Calculated properties

With PET-OMat-S (machine-learned potential), we obtain for the neutral Si vacancy (site 5 of 5) in ordered PbGe2.5Si2.5 (P3m1) (36-site supercell, all Δμ = 0 relative to the elemental phases) a formation energy of -0.62 eV.
Calculations on the neutral Te vacancy in 1T-PtTe2 (27-atom supercell, Pt-rich conditions) with PBEsol yield a formation energy of 1.43 eV.